{"formula": "BSbO4", "sg": "I4_1/amd, #141", "xc": "HSE06@PBE", "calculated smallest direct gap [eV]": 3.457}
{"formula": "Ta2S5", "sg": "I4/mmm, #139", "xc": "PET-MAD-S 1.6 (machine-learned potential)", "shear modulus (Hill average) [GPa]": 22.76, "Young's modulus (Hill average) [GPa]": 60.94, "energy relative to the C2/m structure [meV/atom]": 202.0, "Poisson's ratio (Hill average)": 0.339, "longitudinal speed of sound in a polycrystal [km/s]": 5.050, "transverse speed of sound in a polycrystal [km/s]": 2.491}
{"formula": "Ti2SnSr3O9", "sg": "P4/mmm, #123", "xc": "PBE", "lowest optical phonon at the zone centre (negative if imaginary) [cm⁻¹]": -186.4}
{"formula": "GaYP2", "sg": "P-4m2, #115", "xc": "PBE", "energy of formation [eV per atom]": -0.60}
{"formula": "GeSiO4", "sg": "P321, #150", "xc": "PBEsol", "mean electron mass [electron masses]": 0.57}
{"formula": "Pb3MgO4", "sg": "I4mm, #107", "case": "+2.25% (001) biaxial strain, out-of-plane dimension fixed", "xc": "rev-vdW-DF2", "remark": "doubtful", "hole mass (harmonic mean over directions) [m_e]": 3.836}
{"formula": "Li2AgGe", "sg": "Fm-3m", "xc": "PBEsol", "density [g/cm³]": 5.469, "mean distance to the nearest neighbour [Å]": 2.676, "lattice constant a [Å]": 6.180, "mean distance from the Ge site to its 8 nearest neighbours [Å]": 2.676}
{"formula": "MoSnTi2S8", "sg": "C2/m, #12", "xc": "PBE", "density of states within about 0.4 eV of the Fermi level [states/eV per atom]": 0.410}
{"formula": "NaLiSO", "sg": "P3m1", "xc": "HSE06", "calculated band gap [eV]": 1.51}
{"formula": "Si7Ge4Sn3", "sg": "Cm, #8", "case": "under biaxial strain of +1.2% in the (010) plane", "xc": "HSE06@PBE", "calculated band gap [eV]": 0.66}
{"formula": "CsO", "sg": "Immm, #71", "xc": "SevenNet-l3i5 (machine-learned potential)", "lowest optical phonon at the zone centre (negative if imaginary) [cm⁻¹]": 58.36}
{"formula": "Fe4PtNi3", "sg": "P4/mmm", "case": "+2.25% shear strain between [001] and [110]", "xc": "PBEsol", "density of states within about 0.2 eV of the Fermi level [states/eV per atom]": 0.655, "spin polarisation near the Fermi level [%]": -34.82, "largest spin moment on one atom [μB]": 2.627, "energy relative to the unstrained cell [meV/atom]": 2.457, "shear stress [GPa]": 3.045}